r2SCAN predicts that the neutral V_O defect in KSbO3-type La₃Ir₃O₁₁ has a change in total supercell magnetisation on introducing a vacancy of 1.57 μB. r2SCAN predicts that the neutral V_Ni defect in Ni₂Pt in I4₁/amd has a change in total supercell magnetisation on introducing a vacancy of -0.73 μB.